Computed values

According to DFT-PBE, the PdCoO<sub>2</sub> delafossite (11-20) surface (7.0 Å film) (remark: doubtful: it includes the strain energy of another functional's geometry) has a γ<sub>surf</sub> of 1.44 J/m².